- Cm₂AuP₂O [C2/m, monoclinic]: r2SCAN formation energy -1.8 eV/atom
- Th2Co [C2/m]: r2SCAN formation energy -0.1 eV/atom